Simulation summary

ZnGaSbTe (space group P3m1) by r2SCAN+rVV10 (remark: the crystal is unstable) => energy required to release Te as the elemental solid 1 eV per Te atom